DFT results

Q: What does transition-state theory on r²SCAN+rVV10 (no better than guessing on published processes) give for the initial uptake of bis(ethylcyclopentadienyl)ruthenium after the inhibitor butanal (100 Pa; a full layer wherever it stays) on bare Mo(110) vs. methylated a-SiO₂ as a SiOCH model (2.8 nm⁻² Si-CH₃, 1.4 nm⁻² OH) (precursor pressure of 10 Pa) (remark: this method missed its lab check on sticking probabilities; first steps on ideal surfaces, not a film's selectivity; one patch of a glass that a learned potential made; the slab may have a lower form; this approach missed its lab check on selectivity; uptake on Mo(110) may be too high; uptake on SiOCH may be too high)?
A: The log10 of the uptake rate on Mo(110) over that on SiOCH (250 °C) is -6.7 and the log10 of the uptake rate on Mo(110) over that on SiOCH (350 °C) is -6.5.